C1 Ge8 Si1 (R3m, #160) was studied in PBEsol (remark: doubtful: the k-mesh, or the interpolation on it, may be too coarse), where its density of states N(E) averaged over approximately E_F ± 0.2 eV equals 0.071 states/eV per atom. Ba2 Br1 C2 (C2/c, #15) was studied in HSE06, where its density of states N(E) averaged over approximately E_F ± 0.2 eV equals 0.368 states/eV per atom. Within r2SCAN+D3(BJ), N4 V1 (P-1, #2) (remark: not the ground state) is found to have a density of states N(E) averaged over approximately E_F ± 0.2 eV of 0.217 states/eV per atom, a spin polarization P close to the Fermi level of 3.13 % and a max. atomic spin moment m_s of 1.825 μ_B. Within r2SCAN, C5 Hf2 Nb2 W1 (R3m, #160) (+0.8% biaxial strain parallel to (0001)) is found to have a density of states N(E) averaged over approximately E_F ± 0.2 eV of 0.258 states/eV per atom, an elastic strain energy of 2.812 meV atom⁻¹ and an average in-plane stress (tensile positive) of 4.773 GPa. Within HSE06, Al4 As1 Ga1 N4 (I-4m2, #119) (uniaxially strained by +1.5% along [001]) is found to have a density of states N(E) averaged over approximately E_F ± 0.2 eV of 0.079 states/eV per atom. Within LDA, Cs2 F5 Na1 Nb1 O1 (I4mm, #107) (uniaxially strained by +1% along [110]) is found to have a density of states N(E) averaged over approximately E_F ± 0.2 eV of 0.542 states/eV per atom. Ru2CoPt4Al (P4/mmm) (on the lattice of Ru2CoPt4Cu) was studied in PBEsol, where its density of states N(E) averaged over approximately E_F ± 0.2 eV equals 1.093 states/eV per atom, its spin polarization P close to the Fermi level equals -15.43 % and its max. atomic spin moment m_s equals 1.758 μ_B. ordered WMn2Ge0.5Si0.5 (P4/mmm, #123) was studied in LDA, where its density of states N(E) averaged over approximately E_F ± 0.2 eV equals 0.470 states/eV per atom. Within PBEsol, Ca1 Sb2 Sc1 (I4/mmm, #139) (+3.6% biaxial (001) strain at constant perpendicular cell length) is found to have a density of states N(E) averaged over approximately E_F ± 0.2 eV of 0.724 states/eV per atom, an elastic strain energy of 21.28 meV atom⁻¹ and an average in-plane stress (tensile positive) of 3.246 GPa. Ag1 Cd2 Pt3 (P4/mmm, #123) (keeping the Pt3AgZn2 lattice) was studied in MS2, where its density of states N(E) averaged over approximately E_F ± 0.2 eV equals 0.294 states/eV per atom. Within PBEsol, V4Re3 (R-3m) is found to have a density of states N(E) averaged over approximately E_F ± 0.2 eV of 0.483 states/eV per atom. Within r2SCAN, Cr3 Ru7 (C2/m, #12) is found to have a density of states N(E) averaged over approximately E_F ± 0.2 eV of 1.115 states/eV per atom. Ag1 Bi1 Zn1 (Cmcm, #63) was studied in rev-vdW-DF2, where its density of states N(E) averaged over approximately E_F ± 0.2 eV equals 0.342 states/eV per atom. Within rev-vdW-DF2, Ca2CdPt4Ge3 (P-4m2) is found to have a density of states N(E) averaged over approximately E_F ± 0.2 eV of 0.559 states/eV per atom. Ba1 Mg1 Ni5 P2 (P4/mmm, #123) (uniaxially strained by +0.5% along [110]) was studied in LDA, where its density of states N(E) averaged over approximately E_F ± 0.2 eV equals 0.670 states/eV per atom. In3GaAs3Bi (P4/mmm) was studied in HSE06, where its density of states N(E) averaged over approximately E_F ± 0.2 eV equals 0.425 states/eV per atom. L12 Ni3In (+1.8% shear deformation between [110] and [001]) was studied in TPSS, where its density of states N(E) averaged over approximately E_F ± 0.2 eV equals 0.874 states/eV per atom, its average Fermi velocity equals 2.582 10⁵ m/s, its spin polarization P close to the Fermi level equals -58.73 %, its max. atomic spin moment m_s equals 0.280 μ_B, its elastic strain energy equals 1.428 meV atom⁻¹ and its shear stress τ equals 2.009 GPa. Co1 Pd5 (Cmmm, #65) was studied in LDA, where its density of states N(E) averaged over approximately E_F ± 0.2 eV equals 1.441 states/eV per atom, its spin polarization P close to the Fermi level equals -47.94 % and its max. atomic spin moment m_s equals 2.005 μ_B. Within PBEsol, As1 Pd1 Pt2 Te1 (P2_1/m, #11) (keeping the PdNi2AsTe lattice) is found to have a density of states N(E) averaged over approximately E_F ± 0.2 eV of 0.521 states/eV per atom. Within LDA, Cr1 V4 (R-3m, #166) is found to have a density of states N(E) averaged over approximately E_F ± 0.2 eV of 1.415 states/eV per atom. Within optB88-vdW, Nb1 Pt1 S4 (P2/m, #10) is found to have a density of states N(E) averaged over approximately E_F ± 0.2 eV of 0.618 states/eV per atom. Within HSE06, Ni1 Ta2 W3 (C2, #5) (under 8 GPa pressure) is found to have a density of states N(E) averaged over approximately E_F ± 0.2 eV of 0.716 states/eV per atom. Within r2SCAN, Mo4 V3 (I4/mmm, #139) (+0.75% biaxial strain parallel to (110)) is found to have a density of states N(E) averaged over approximately E_F ± 0.2 eV of 0.602 states/eV per atom, an elastic strain energy of 1.669 meV atom⁻¹ and an average in-plane stress (tensile positive) of 2.447 GPa. Within LDA, ordered Zr0.5Ti0.5Te2 (P2/m, #10) (+2.4% biaxial (100) strain at constant perpendicular cell length) (remark: doubtful: the average over energy may be far from the value at the Fermi level itself, and can even change the other way) is found to have a density of states N(E) averaged over approximately E_F ± 0.2 eV of 0.407 states/eV per atom. Within PBEsol, Ag2 Ge1 O4 Sr1 (I222, #23) is found to have a density of states N(E) averaged over approximately E_F ± 0.2 eV of 0.042 states/eV per atom. Al5 Ru2 Ti1 (Cm, #8) was studied in HSE06, where its density of states N(E) averaged over approximately E_F ± 0.2 eV equals 0.431 states/eV per atom. Sn2SiGe5C2 (Cm) (+2% biaxial strain in the (001) plane) was studied in vdW-DF2, where its density of states N(E) averaged over approximately E_F ± 0.2 eV equals 0.076 states/eV per atom. Nb4ZrC4 (I4/m) (on the lattice of Hf4ZrC4) was studied in r2SCAN, where its density of states N(E) averaged over approximately E_F ± 0.2 eV equals 0.436 states/eV per atom. Within HSE06, Bi1 Th1 (R-3m, #166) is found to have a density of states N(E) averaged over approximately E_F ± 0.2 eV of 0.770 states/eV per atom and an average Fermi velocity of 7.024 10⁵ m/s. In2Sn5 (R-3m) was studied in MS-PBEl (remark: doubtful), where its density of states N(E) averaged over approximately E_F ± 0.2 eV equals 0.431 states/eV per atom. Co3 Ge2 Si1 Ti3 (P-62m, #189) was studied in AM05, where its density of states N(E) averaged over approximately E_F ± 0.2 eV equals 0.839 states/eV per atom and its max. atomic spin moment m_s equals 0.000 μ_B. LiHf2Cl6 (P-31m) was studied in OFR2, where its density of states N(E) averaged over approximately E_F ± 0.2 eV equals 0.784 states/eV per atom.